{"formula": "CrCo5Ir6", "sg": "Immm", "xc": "r²SCAN", "electrons per atom (filled shells, Cr 3d)": 5.0, "band centre from the Fermi level (filled shells, Cr 3d) [eV]": -2.45, "electrons per atom (filled shells, Co 3d)": 7.6, "band centre from the Fermi level (filled shells, Co 3d) [eV]": -2.79, "electrons per atom (filled shells, Ir 5d)": 8.0, "band centre from the Fermi level (filled shells, Ir 5d) [eV]": -3.46}
{"formula": "Mo2Fe3Ge", "sg": "R-3m", "xc": "r²SCAN", "electrons per atom (filled shells, Mo 4d)": 5.4, "band centre from the Fermi level (filled shells, Mo 4d) [eV]": -2.51, "electrons per atom (filled shells, Fe 3d)": 6.7, "band centre from the Fermi level (filled shells, Fe 3d) [eV]": -2.89, "electrons per atom (filled shells, Ge 4s)": 1.3, "band centre from the Fermi level (filled shells, Ge 4s) [eV]": -10.33}
{"formula": "C7H10N2O6", "sg": "P21", "xc": "r²SCAN+rVV10", "electrons per atom (filled shells, C 2p)": 2.4, "band centre from the valence band top (filled shells, C 2p) [eV]": -5.19, "electrons per atom (filled shells, H 1s)": 0.6, "band centre from the valence band top (filled shells, H 1s) [eV]": -6.61, "electrons per atom (filled shells, O 2p)": 4.7, "band centre from the valence band top (filled shells, O 2p) [eV]": -3.27}
{"formula": "Hf5TaCo6", "sg": "Immm", "xc": "r²SCAN", "electrons per atom (filled shells, Hf 5d)": 3.2, "band centre from the Fermi level (filled shells, Hf 5d) [eV]": -2.67, "electrons per atom (filled shells, Ta 5d)": 4.1, "band centre from the Fermi level (filled shells, Ta 5d) [eV]": -2.60, "electrons per atom (filled shells, Co 3d)": 7.7, "band centre from the Fermi level (filled shells, Co 3d) [eV]": -2.60}
{"formula": "K2SrCdF6", "sg": "P2_1/c", "xc": "r²SCAN", "electrons per atom (filled shells, K 3p)": 6.0, "band centre from the valence band top (filled shells, K 3p) [eV]": -10.05, "electrons per atom (filled shells, Cd 4d)": 10, "band centre from the valence band top (filled shells, Cd 4d) [eV]": -4.49, "electrons per atom (filled shells, F 2p)": 5.8, "band centre from the valence band top (filled shells, F 2p) [eV]": -1.21}
{"formula": "Rb2AgCdCl5", "sg": "Cmc2_1", "xc": "r²SCAN+rVV10", "electrons per atom (filled shells, Rb 4p)": 6.0, "band centre from the valence band top (filled shells, Rb 4p) [eV]": -9.50, "electrons per atom (filled shells, Ag 4d)": 9.9, "band centre from the valence band top (filled shells, Ag 4d) [eV]": -1.83, "electrons per atom (filled shells, Cd 4d)": 10, "band centre from the valence band top (filled shells, Cd 4d) [eV]": -7.70}
{"formula": "C11H14ClNO3S", "sg": "P-1", "xc": "r²SCAN+rVV10", "electrons per atom (filled shells, C 2p)": 2.9, "band centre from the valence band top (filled shells, C 2p) [eV]": -4.20, "electrons per atom (filled shells, H 1s)": 0.7, "band centre from the valence band top (filled shells, H 1s) [eV]": -5.17, "electrons per atom (filled shells, O 2p)": 4.7, "band centre from the valence band top (filled shells, O 2p) [eV]": -3.11}
{"formula": "Y5Ir2Pd", "sg": "I4/mcm", "xc": "r²SCAN", "electrons per atom (filled shells, Y 4d)": 2.0, "band centre from the Fermi level (filled shells, Y 4d) [eV]": -2.21, "electrons per atom (filled shells, Ir 5d)": 8.1, "band centre from the Fermi level (filled shells, Ir 5d) [eV]": -2.78, "electrons per atom (filled shells, Pd 4d)": 9.3, "band centre from the Fermi level (filled shells, Pd 4d) [eV]": -3.02}
{"formula": "LT-TiPtGe", "xc": "r²SCAN", "electrons per atom (filled shells, Ti 3d)": 2.8, "band centre from the valence band top (filled shells, Ti 3d) [eV]": -1.91, "electrons per atom (filled shells, Pt 5d)": 8.8, "band centre from the valence band top (filled shells, Pt 5d) [eV]": -4.22, "electrons per atom (filled shells, Ge 4s)": 1.5, "band centre from the valence band top (filled shells, Ge 4s) [eV]": -8.77}
{"formula": "Ag3SbTe3", "sg": "R-3", "xc": "r²SCAN+rVV10", "electrons per atom (filled shells, Ag 4d)": 9.9, "band centre from the valence band top (filled shells, Ag 4d) [eV]": -4.41, "electrons per atom (filled shells, Sb 5s)": 1.9, "band centre from the valence band top (filled shells, Sb 5s) [eV]": -8.96, "electrons per atom (filled shells, Sb 5p)": 2.7, "electrons per atom (filled shells, Te 5s)": 1.9}
{"formula": "AgInGa2", "sg": "C2/m", "xc": "r²SCAN", "electrons per atom (filled shells, Ga 4s)": 1.3, "band centre from the Fermi level (filled shells, Ga 4s) [eV]": -5.79, "electrons per atom (filled shells, Ga 4p)": 2.0, "band centre from the Fermi level (filled shells, Ga 4p) [eV]": -3.58}
{"formula": "GaPO3S", "sg": "P1", "xc": "r²SCAN", "electrons per atom (filled shells, O 2p)": 4.9, "band centre from the valence band top (filled shells, O 2p) [eV]": -3.66, "electrons per atom (filled shells, S 3p)": 4.5, "band centre from the valence band top (filled shells, S 3p) [eV]": -1.53}
{"formula": "MnRh4Ga5", "sg": "P4/mmm", "xc": "r²SCAN", "electrons per atom (filled shells, Mn 3d)": 5.8, "band centre from the Fermi level (filled shells, Mn 3d) [eV]": -2.51, "electrons per atom (filled shells, Rh 4d)": 8.4, "band centre from the Fermi level (filled shells, Rh 4d) [eV]": -3.12, "electrons per atom (filled shells, Ga 4s)": 1.0, "band centre from the Fermi level (filled shells, Ga 4s) [eV]": -7.98}
{"formula": "CaY5As6", "sg": "C2/m", "xc": "r²SCAN+rVV10", "electrons per atom (filled shells, Y 4d)": 1.9, "electrons per atom (filled shells, As 4s)": 1.6, "band centre from the Fermi level (filled shells, As 4s) [eV]": -9.67, "electrons per atom (filled shells, As 4p)": 4.1, "band centre from the Fermi level (filled shells, As 4p) [eV]": -1.55}
{"formula": "BaSn2F11", "sg": "Cmmm", "xc": "r²SCAN", "electrons per atom (filled shells, Ba 5p)": 5.9, "band centre from the valence band top (filled shells, Ba 5p) [eV]": -8.00, "electrons per atom (filled shells, Sn 5s)": 0.5, "band centre from the valence band top (filled shells, Sn 5s) [eV]": -5.45, "electrons per atom (filled shells, Sn 5p)": 0.6, "band centre from the valence band top (filled shells, Sn 5p) [eV]": -2.97}
{"formula": "oxygen difluoride (OF2)", "sg": "Pnma", "xc": "r²SCAN+rVV10", "electrons per atom (filled shells, O 2p)": 3.6, "band centre from the valence band top (filled shells, O 2p) [eV]": -4.86, "electrons per atom (filled shells, F 2p)": 4.9, "band centre from the valence band top (filled shells, F 2p) [eV]": -4.55}
{"formula": "Ba2LaFe3O9", "sg": "P-3m1", "xc": "r²SCAN+U", "electrons per atom (filled shells, Ba 5p)": 5.9, "band centre from the valence band top (filled shells, Ba 5p) [eV]": -10.16, "electrons per atom (filled shells, La 5d)": 1.1, "band centre from the valence band top (filled shells, La 5d) [eV]": -2.66, "electrons per atom (filled shells, La 4f)": 0.2, "band centre from the valence band top (filled shells, La 4f) [eV]": -1.72}
{"formula": "Mo2Ni8Pd", "sg": "C2/m", "xc": "r²SCAN", "electrons per atom (filled shells, Mo 4d)": 5.4, "band centre from the Fermi level (filled shells, Mo 4d) [eV]": -3.19, "electrons per atom (filled shells, Ni 3d)": 8.8, "band centre from the Fermi level (filled shells, Ni 3d) [eV]": -2.09, "electrons per atom (filled shells, Pd 4d)": 9.3, "band centre from the Fermi level (filled shells, Pd 4d) [eV]": -3.51}
{"formula": "CaAu6Al", "sg": "P4/mmm", "xc": "r²SCAN", "electrons per atom (filled shells, Au 5d)": 9.7, "band centre from the Fermi level (filled shells, Au 5d) [eV]": -4.70, "electrons per atom (filled shells, Al 3p)": 2.4, "band centre from the Fermi level (filled shells, Al 3p) [eV]": -4.35}
{"formula": "ordered Zr2.5Ti0.5Au", "sg": "P-4m2", "xc": "r²SCAN", "electrons per atom (filled shells, Zr 4d)": 3.2, "band centre from the Fermi level (filled shells, Zr 4d) [eV]": -1.42, "electrons per atom (filled shells, Ti 3d)": 2.8, "band centre from the Fermi level (filled shells, Ti 3d) [eV]": -0.98, "electrons per atom (filled shells, Au 5d)": 9.4, "band centre from the Fermi level (filled shells, Au 5d) [eV]": -5.15}
{"formula": "NH4GaBP2O8(OH)", "sg": "P2_1/c", "xc": "r²SCAN", "electrons per atom (filled shells, O 2p)": 5.0, "band centre from the valence band top (filled shells, O 2p) [eV]": -2.94}
{"formula": "La3Au2Zn9", "sg": "Immm", "xc": "r²SCAN", "electrons per atom (filled shells, Zn 3d)": 10, "band centre from the Fermi level (filled shells, Zn 3d) [eV]": -7.47}
{"formula": "Ag2PbCl6", "sg": "C2/c", "xc": "r²SCAN+rVV10", "electrons per atom (filled shells, Ag 4d)": 9.5, "band centre from the Fermi level (filled shells, Ag 4d) [eV]": -3.60, "electrons per atom (filled shells, Pb 6s)": 2.0, "band centre from the Fermi level (filled shells, Pb 6s) [eV]": -6.57, "electrons per atom (filled shells, Pb 6p)": 1.2, "electrons per atom (filled shells, Cl 3p)": 5.4}
{"formula": "Ag2PO4", "sg": "P2_1/m", "xc": "r²SCAN", "electrons per atom (filled shells, Ag 4d)": 9.7, "band centre from the Fermi level (filled shells, Ag 4d) [eV]": -2.27, "electrons per atom (filled shells, P 3p)": 1.1, "band centre from the Fermi level (filled shells, P 3p) [eV]": -5.87, "electrons per atom (filled shells, O 2p)": 5.0, "band centre from the Fermi level (filled shells, O 2p) [eV]": -3.79}